Relaxed structures from a DFT study of Si on Ga's site at the Sb core of the 90° Shockley partial in GaSb (F-43m)

They can include metastable forms and reference structures, such as a clean host or a free molecule. Learned potentials proposed many of the starting structures, and made any amorphous part.

The defect in the dipole's cell (Ga287Sb288Si, charge +1), relaxed in r2SCAN:
576
Lattice="21.2393 -21.3152 0.0118 23.7565 21.3152 -0.032 0 0 17.3492" pbc="T T T"
Sb 22.129 -18.201 0.012
Ga 24.607 -17.304 0.011
Sb 16.97 -14.651 0.01
Sb 24.495 -14.649 0.007
Ga 19.487 -13.758 0.013
Ga 26.962 -13.717 0.001
Sb 11.884 -11.101 0.021
Sb 19.444 -11.094 0.01
Sb 26.924 -11.076 -0.001
Ga 21.956 -10.21 0.006
Sb 29.428 -7.564 -0.006
Sb 21.985 -7.549 0.007
Ga 24.493 -6.657 0.002
Ga 31.919 -6.705 0.015
Ga 9.304 -6.622 0.018
Ga 16.985 -6.648 0
Sb 31.96 -4.054 0.014
Sb 9.213 -3.958 0.019
Sb 24.61 -3.996 0.002
Ga 4.15 -3.101 0.017
Ga 19.656 -3.109 0
Ga 27.12 -3.097 -0.007
Sb 20.01 -0.462 0.001
Ga 1.232 0.458 0.034
Sb 38.376 3.028 0.006
Sb 22.851 3.104 -0.003
Sb 15.516 3.231 -0.001
Ga 25.373 4.013 -0.004
Ga 40.888 4.005 -0.014
Ga 17.994 4.052 0.001
Sb 33.093 6.609 0.024
Sb 18.065 6.685 0.004
Sb 25.495 6.67 -0.002
Ga 35.626 7.518 -0.006
Ga 20.547 7.562 -0.003
Ga 28.016 7.551 0.002
Sb 20.573 10.209 0.002
Sb 28.06 10.214 -0.001
Ga 15.606 11.039 0.025
Ga 23.058 11.107 -0.007
Ga 30.577 11.099 0.013
Sb 23.023 13.764 -0.01
Sb 30.554 13.768 -0.004
Ga 18.053 14.542 -0.013
Ga 25.515 14.657 -0.012
Sb 25.41 17.315 -0.019
Ga 20.386 18.164 -0.016
Sb 3.77 -0.446 0.098
Ga 8.599 0.428 0.078
Ga 33.061 3.919 0.073
Sb 15.577 13.677 0.067
Ga 34.46 -3.269 0.181
Ga 14.949 0.671 0.341
Sb 34.96 -0.682 0.679
Ga 12.659 0.659 1.339
Sb 37.611 -0.634 1.908
Sb 13.229 -3.862 2.003
Sb 11.878 3.151 2.022
Sb 30.631 -11.098 2.143
Ga 13.175 -6.551 2.094
Ga 15.859 -3.048 2.142
Sb 31.102 -0.501 2.121
Sb 23.727 -0.444 2.15
Ga 26.276 0.462 2.093
Ga 7.036 4.055 2.12
Ga 14.288 4.144 2.133
Sb 36.891 6.548 2.146
Ga 9.422 7.59 2.095
Ga 24.122 18.196 2.145
Sb 23.757 20.854 2.143
Sb 18.403 -18.179 2.191
Ga 20.898 -17.285 2.184
Sb 20.759 -14.637 2.178
Sb 28.194 -14.621 2.152
Ga 15.66 -13.8 2.181
Ga 23.255 -13.752 2.173
Sb 15.653 -11.111 2.17
Sb 23.206 -11.099 2.171
Ga 33.13 -10.286 2.159
Ga 10.623 -10.165 2.193
Ga 18.179 -10.21 2.18
Ga 25.696 -10.203 2.171
Sb 33.118 -7.657 2.165
Sb 25.716 -7.551 2.169
Sb 10.636 -7.468 2.18
Sb 18.213 -7.537 2.186
Ga 20.742 -6.66 2.177
Ga 28.21 -6.674 2.161
Sb 5.455 -3.967 2.195
Sb 20.866 -3.996 2.183
Sb 28.301 -4.018 2.162
Ga 38.012 -3.276 2.157
Ga 30.794 -3.158 2.188
Ga 23.392 -3.094 2.167
Ga 7.964 -3.022 2.231
Sb 16.413 -0.433 2.243
Ga 18.904 0.445 2.202
Ga 5.083 0.459 2.25
Ga 42.496 0.491 2.155
Sb 4.6 3.102 2.169
Sb 19.146 3.1 2.172
Sb 26.631 3.109 2.152
Ga 36.917 3.829 2.189
Ga 21.641 4 2.169
Ga 29.2 3.972 2.162
Sb 29.29 6.645 2.162
Sb 21.76 6.656 2.167
Sb 14.352 6.754 2.168
Ga 31.834 7.509 2.207
Ga 16.846 7.556 2.174
Ga 24.256 7.563 2.166
Sb 16.853 10.189 2.188
Sb 24.301 10.223 2.165
Sb 31.866 10.203 2.179
Ga 19.329 11.079 2.172
Ga 26.805 11.118 2.165
Sb 19.291 13.727 2.174
Sb 26.786 13.781 2.161
Ga 21.761 14.635 2.157
Ga 29.294 14.684 2.167
Sb 21.651 17.294 2.152
Ga 35.592 -6.809 2.277
Sb 34.274 3.005 2.294
Sb 35.56 -4.168 2.376
Sb 7.673 -0.359 2.415
Ga 33.543 0.443 2.624
Sb 12.669 -0.382 3.871
Ga 12.081 -2.976 4.226
Ga 29.869 0.449 4.242
Ga 38.701 0.476 4.225
Ga 10.675 4.104 4.22
Sb 10.658 6.733 4.249
Sb 24.487 -14.655 4.343
Sb 16.977 -14.641 4.346
Ga 19.492 -13.755 4.345
Ga 26.965 -13.767 4.336
Sb 19.452 -11.097 4.342
Sb 26.91 -11.122 4.335
Ga 29.392 -10.254 4.319
Ga 14.395 -10.161 4.329
Ga 21.962 -10.214 4.339
Sb 21.991 -7.556 4.339
Sb 29.381 -7.622 4.329
Sb 14.412 -7.468 4.302
Ga 31.88 -6.853 4.333
Ga 24.493 -6.657 4.336
Sb 31.879 -4.235 4.33
Sb 24.609 -4.001 4.331
Ga 4.113 -3.115 4.349
Ga 19.622 -3.086 4.348
Ga 27.112 -3.107 4.328
Sb 3.746 -0.457 4.346
Sb 27.382 -0.452 4.302
Sb 41.245 -0.47 4.26
Ga 1.235 0.461 4.321
Sb 15.436 3.097 4.276
Sb 22.865 3.105 4.333
Sb 38.328 3.106 4.333
Sb 8.208 3.226 4.323
Ga 17.921 3.981 4.334
Ga 25.389 4.009 4.324
Ga 40.852 4.02 4.316
Sb 18.034 6.635 4.341
Sb 25.511 6.673 4.327
Ga 20.521 7.529 4.334
Ga 35.629 7.496 4.332
Ga 13.129 7.597 4.335
Ga 28.033 7.565 4.327
Sb 13.119 10.22 4.34
Sb 20.559 10.182 4.335
Sb 28.085 10.238 4.327
Ga 23.042 11.094 4.333
Ga 30.608 11.147 4.337
Sb 23.009 13.752 4.329
Sb 30.62 13.835 4.328
Ga 18.051 14.596 4.347
Ga 25.499 14.643 4.325
Sb 25.383 17.3 4.318
Ga 20.414 18.192 4.321
Sb 22.135 -18.201 4.352
Ga 24.612 -17.302 4.351
Sb 11.885 -11.116 4.35
Ga 16.959 -6.61 4.353
Ga 9.389 -6.5 4.357
Sb 39.217 -4.065 4.362
Sb 17.047 -3.937 4.363
Sb 9.414 -3.79 4.359
Sb 19.99 -0.44 4.422
Ga 15.154 0.426 4.391
Ga 22.539 0.454 4.358
Sb 30.428 3.065 4.358
Sb 33.088 6.594 4.406
Ga 15.618 11.029 4.364
Sb 15.602 13.659 4.407
Ga 34.285 -3.288 4.548
Ga 33.046 3.901 4.473
Ga 8.789 0.659 4.689
Sb 33.797 -0.697 5.075
Ga 11.071 0.647 5.694
Sb 31.145 -0.669 6.264
Sb 37.66 -0.504 6.428
Ga 42.503 0.465 6.435
Sb 11.819 3.136 6.369
Ga 9.431 7.571 6.439
Sb 18.367 -18.199 6.517
Ga 20.866 -17.302 6.518
Sb 20.746 -14.648 6.518
Sb 28.191 -14.614 6.52
Ga 23.244 -13.765 6.514
Ga 15.707 -13.737 6.513
Sb 15.678 -11.069 6.495
Sb 23.194 -11.11 6.512
Sb 30.632 -11.107 6.485
Ga 33.118 -10.256 6.52
Ga 10.624 -10.173 6.52
Ga 18.201 -10.195 6.509
Ga 25.684 -10.22 6.501
Sb 25.698 -7.571 6.506
Sb 33.108 -7.629 6.529
Sb 10.635 -7.476 6.521
Sb 18.233 -7.534 6.503
Ga 20.757 -6.657 6.506
Ga 28.191 -6.712 6.5
Ga 13.17 -6.555 6.492
Sb 28.251 -4.068 6.503
Sb 5.427 -4.002 6.508
Sb 20.88 -4 6.502
Sb 13.217 -3.864 6.482
Ga 30.74 -3.271 6.479
Ga 37.958 -3.169 6.511
Ga 7.923 -3.051 6.506
Ga 23.406 -3.099 6.502
Sb 23.752 -0.452 6.515
Ga 26.258 0.48 6.493
Sb 4.599 3.114 6.51
Sb 19.123 3.09 6.507
Sb 26.613 3.124 6.503
Ga 14.304 4 6.461
Ga 21.632 3.987 6.498
Ga 29.161 4.01 6.497
Ga 37.033 3.995 6.538
Ga 7.046 4.066 6.52
Sb 14.329 6.65 6.482
Sb 21.754 6.648 6.502
Sb 29.276 6.673 6.505
Sb 36.953 6.66 6.503
Ga 16.814 7.521 6.509
Ga 24.255 7.548 6.496
Ga 31.813 7.549 6.541
Sb 16.841 10.164 6.53
Sb 24.298 10.209 6.498
Sb 31.858 10.228 6.514
Ga 19.322 11.057 6.502
Ga 26.802 11.099 6.497
Sb 19.297 13.705 6.5
Sb 26.773 13.761 6.492
Ga 21.761 14.64 6.497
Ga 29.279 14.655 6.49
Sb 21.659 17.299 6.493
Ga 24.13 18.207 6.489
Sb 23.804 20.869 6.466
Ga 35.593 -6.808 6.58
Sb 35.566 -4.176 6.649
Ga 15.812 -3.007 6.555
Sb 7.331 -0.436 6.609
Ga 18.676 0.449 6.582
Ga 4.851 0.452 6.553
Sb 34.516 3.066 6.638
Sb 16.073 -0.348 6.738
Ga 35.234 0.496 6.947
Sb 11.067 -0.415 8.204
Ga 30.131 0.454 8.545
Sb 14.446 -7.515 8.64
Ga 11.711 -3.007 8.552
Sb 27.548 -0.455 8.596
Sb 41.38 -0.468 8.628
Ga 38.899 0.44 8.559
Sb 30.467 3.096 8.636
Ga 10.688 4.084 8.557
Sb 10.649 6.71 8.606
Ga 13.133 7.55 8.647
Sb 22.125 -18.204 8.687
Ga 24.602 -17.307 8.686
Sb 24.494 -14.651 8.682
Sb 16.979 -14.632 8.685
Ga 19.49 -13.745 8.688
Ga 26.961 -13.719 8.676
Sb 11.883 -11.095 8.695
Sb 19.449 -11.085 8.684
Sb 26.923 -11.078 8.674
Ga 14.407 -10.191 8.668
Ga 21.959 -10.204 8.681
Ga 29.415 -10.211 8.653
Sb 29.427 -7.565 8.669
Sb 21.987 -7.545 8.682
Ga 24.494 -6.655 8.677
Ga 31.917 -6.705 8.69
Ga 9.304 -6.624 8.692
Ga 16.986 -6.646 8.675
Sb 31.964 -4.053 8.689
Sb 39.207 -4.101 8.653
Sb 9.212 -3.959 8.693
Sb 17.106 -3.985 8.669
Sb 24.61 -3.994 8.677
Ga 4.149 -3.101 8.692
Ga 19.657 -3.108 8.675
Ga 27.12 -3.097 8.669
Sb 20.011 -0.461 8.676
Ga 1.234 0.454 8.711
Ga 22.524 0.457 8.659
Sb 8.27 3.105 8.658
Sb 22.851 3.104 8.672
Sb 38.352 3.066 8.682
Sb 15.516 3.231 8.673
Ga 33.064 3.918 8.743
Ga 25.373 4.014 8.671
Ga 40.848 4.025 8.664
Ga 17.993 4.053 8.675
Sb 33.094 6.609 8.698
Sb 18.064 6.686 8.678
Sb 25.496 6.671 8.673
Ga 35.625 7.527 8.669
Ga 20.546 7.565 8.671
Ga 28.017 7.552 8.677
Sb 13.124 10.178 8.656
Sb 20.571 10.212 8.676
Sb 28.06 10.215 8.673
Ga 15.607 11.04 8.698
Ga 23.058 11.108 8.667
Ga 30.577 11.1 8.687
Sb 15.582 13.677 8.74
Sb 23.022 13.763 8.665
Sb 30.553 13.769 8.67
Ga 18.051 14.572 8.66
Ga 25.513 14.657 8.663
Sb 25.409 17.315 8.656
Ga 20.402 18.182 8.659
Sb 3.772 -0.447 8.773
Ga 8.594 0.427 8.752
Ga 34.462 -3.264 8.861
Ga 14.947 0.671 9.014
Sb 34.985 -0.684 9.368
Ga 12.658 0.658 10.013
Sb 37.621 -0.657 10.61
Sb 13.229 -3.862 10.678
Sb 11.878 3.151 10.697
Sb 18.394 -18.186 10.85
Sb 28.192 -14.624 10.827
Ga 23.254 -13.753 10.847
Sb 15.654 -11.103 10.846
Sb 23.206 -11.099 10.845
Sb 30.627 -11.102 10.818
Ga 33.126 -10.292 10.833
Ga 25.696 -10.202 10.846
Sb 33.112 -7.666 10.838
Sb 25.717 -7.551 10.844
Ga 28.21 -6.673 10.835
Ga 13.175 -6.55 10.77
Sb 28.302 -4.017 10.837
Ga 38 -3.273 10.84
Ga 23.393 -3.093 10.842
Ga 15.859 -3.047 10.817
Sb 31.101 -0.497 10.796
Sb 23.729 -0.444 10.826
Ga 26.278 0.462 10.769
Ga 42.517 0.481 10.805
Sb 4.599 3.101 10.843
Sb 19.146 3.101 10.847
Sb 26.631 3.109 10.827
Ga 36.926 3.864 10.834
Ga 21.641 4.001 10.843
Ga 29.199 3.972 10.834
Ga 7.035 4.053 10.795
Ga 14.288 4.144 10.807
Sb 29.291 6.646 10.837
Sb 36.886 6.571 10.83
Sb 21.76 6.657 10.84
Sb 14.352 6.753 10.842
Ga 9.419 7.586 10.77
Ga 16.846 7.556 10.848
Ga 24.256 7.564 10.841
Sb 24.3 10.224 10.841
Ga 19.327 11.086 10.845
Ga 26.805 11.118 10.84
Sb 19.288 13.734 10.844
Sb 26.785 13.781 10.836
Ga 21.762 14.633 10.835
Ga 29.293 14.684 10.842
Sb 21.655 17.286 10.822
Ga 24.122 18.196 10.822
Sb 23.773 20.854 10.833
Ga 20.886 -17.287 10.856
Sb 20.759 -14.637 10.851
Ga 15.659 -13.789 10.851
Ga 10.623 -10.166 10.87
Ga 18.18 -10.206 10.855
Sb 10.636 -7.468 10.856
Sb 18.214 -7.534 10.862
Ga 35.586 -6.824 10.947
Ga 20.743 -6.657 10.852
Sb 5.454 -3.967 10.871
Sb 20.866 -3.995 10.858
Ga 30.795 -3.155 10.86
Ga 7.963 -3.023 10.906
Sb 16.412 -0.432 10.918
Ga 18.904 0.445 10.876
Ga 5.077 0.457 10.928
Ga 31.835 7.51 10.879
Sb 16.854 10.189 10.862
Sb 31.866 10.203 10.853
Sb 35.561 -4.193 11.044
Sb 34.283 3.014 10.963
Sb 7.669 -0.36 11.091
Ga 33.545 0.451 11.275
Sb 12.669 -0.382 12.546
Ga 12.081 -2.976 12.901
Sb 41.234 -0.471 12.909
Ga 29.874 0.449 12.918
Ga 38.681 0.466 12.884
Ga 10.675 4.104 12.895
Sb 10.657 6.733 12.923
Sb 22.136 -18.201 13.021
Ga 24.613 -17.302 13.024
Sb 24.487 -14.654 13.017
Sb 16.976 -14.643 13.013
Ga 19.491 -13.756 13.016
Ga 26.965 -13.767 13.01
Sb 11.885 -11.114 13.033
Sb 19.452 -11.097 13.016
Sb 26.91 -11.121 13.009
Ga 29.392 -10.254 12.993
Ga 14.396 -10.161 13.005
Ga 21.961 -10.214 13.013
Sb 21.992 -7.556 13.013
Sb 29.382 -7.621 13.003
Sb 14.412 -7.467 12.979
Ga 31.881 -6.852 13.006
Ga 24.494 -6.657 13.01
Ga 16.959 -6.609 13.028
Ga 9.389 -6.5 13.033
Sb 31.881 -4.234 13.003
Sb 39.218 -4.07 13.033
Sb 24.609 -4.001 13.006
Sb 17.047 -3.937 13.038
Sb 9.414 -3.79 13.034
Ga 4.113 -3.115 13.028
Ga 19.622 -3.086 13.023
Ga 27.113 -3.106 13.002
Sb 3.746 -0.457 13.032
Sb 27.385 -0.452 12.979
Ga 1.235 0.461 13.009
Ga 22.538 0.455 13.033
Sb 15.436 3.097 12.951
Sb 22.865 3.105 13.008
Sb 30.427 3.066 13.031
Sb 38.326 3.102 12.983
Sb 8.208 3.226 12.997
Ga 17.921 3.981 13.009
Ga 25.389 4.009 12.998
Ga 40.85 4.018 12.973
Sb 18.034 6.635 13.015
Sb 25.511 6.673 13.002
Ga 20.521 7.529 13.008
Ga 35.63 7.498 13.013
Ga 13.129 7.596 13.009
Ga 28.033 7.566 13.001
Sb 13.119 10.219 13.014
Sb 20.558 10.182 13.006
Sb 28.085 10.238 13.002
Ga 15.619 11.025 13.04
Ga 23.042 11.094 13.01
Ga 30.608 11.147 13.012
Sb 23.008 13.752 13.006
Sb 30.62 13.835 13.003
Ga 18.05 14.592 13.023
Ga 25.499 14.643 13.002
Sb 25.383 17.299 12.994
Ga 20.413 18.192 12.984
Sb 19.99 -0.44 13.097
Ga 15.154 0.426 13.066
Ga 33.042 3.906 13.131
Sb 33.088 6.598 13.081
Sb 15.602 13.653 13.078
Ga 34.291 -3.295 13.206
Ga 8.789 0.658 13.364
Sb 33.813 -0.699 13.724
Ga 11.072 0.647 14.368
Sb 31.163 -0.665 14.937
Sb 11.819 3.136 15.044
Sb 37.66 -0.499 15.145
Ga 42.475 0.473 15.076
Ga 14.304 3.999 15.136
Ga 9.433 7.573 15.113
Sb 18.377 -18.193 15.173
Ga 20.879 -17.299 15.188
Sb 20.746 -14.647 15.19
Sb 28.193 -14.613 15.194
Ga 23.245 -13.764 15.189
Ga 15.709 -13.745 15.183
Sb 15.677 -11.075 15.17
Sb 23.194 -11.11 15.186
Sb 30.634 -11.104 15.159
Ga 33.121 -10.253 15.194
Ga 10.623 -10.171 15.198
Ga 18.2 -10.199 15.183
Ga 25.685 -10.219 15.176
Sb 25.7 -7.569 15.18
Sb 33.111 -7.625 15.203
Sb 10.635 -7.475 15.198
Sb 18.232 -7.537 15.178
Ga 20.756 -6.659 15.18
Ga 28.193 -6.709 15.174
Ga 13.17 -6.555 15.168
Sb 28.255 -4.065 15.177
Sb 5.429 -4.002 15.184
Sb 20.879 -4.001 15.176
Sb 13.217 -3.864 15.157
Ga 30.744 -3.267 15.15
Ga 37.973 -3.192 15.195
Ga 7.925 -3.05 15.181
Ga 23.405 -3.1 15.177
Ga 15.812 -3.007 15.23
Sb 23.752 -0.452 15.19
Ga 4.856 0.454 15.232
Ga 26.258 0.48 15.168
Sb 4.601 3.115 15.184
Sb 19.123 3.09 15.181
Sb 26.613 3.123 15.178
Ga 21.632 3.987 15.173
Ga 29.161 4.01 15.171
Ga 37.033 3.966 15.181
Ga 7.048 4.068 15.194
Sb 14.329 6.649 15.157
Sb 21.754 6.648 15.176
Sb 36.959 6.641 15.185
Sb 29.275 6.673 15.18
Ga 16.814 7.52 15.184
Ga 24.255 7.547 15.171
Ga 31.811 7.549 15.216
Sb 16.841 10.162 15.207
Sb 24.298 10.208 15.173
Sb 31.858 10.228 15.19
Ga 19.324 11.05 15.176
Ga 26.803 11.098 15.172
Sb 19.299 13.697 15.172
Sb 26.774 13.76 15.167
Ga 21.76 14.642 15.175
Ga 29.28 14.654 15.166
Sb 21.655 17.307 15.163
Ga 24.129 18.208 15.165
Sb 23.782 20.869 15.152
Ga 35.599 -6.807 15.251
Sb 35.566 -4.17 15.317
Sb 7.334 -0.435 15.287
Ga 18.675 0.449 15.256
Sb 34.506 3.073 15.309
Sb 16.072 -0.348 15.413
Ga 35.206 0.508 15.625
Sb 11.07 -0.414 16.878
Ga 11.712 -3.007 17.227
Si 38.869 0.418 17.239
Ga 30.135 0.452 17.219
Ga 10.688 4.084 17.232
Ga 14.407 -10.195 17.343
Ga 29.416 -10.21 17.328
Sb 14.446 -7.518 17.314
Sb 39.204 -4.128 17.331
Sb 17.105 -3.987 17.344
Sb 27.55 -0.456 17.269
Sb 41.341 -0.449 17.299
Ga 22.522 0.457 17.332
Sb 8.271 3.106 17.333
Sb 30.466 3.095 17.311
Sb 10.649 6.711 17.281
Ga 13.133 7.551 17.322
Sb 13.124 10.178 17.331
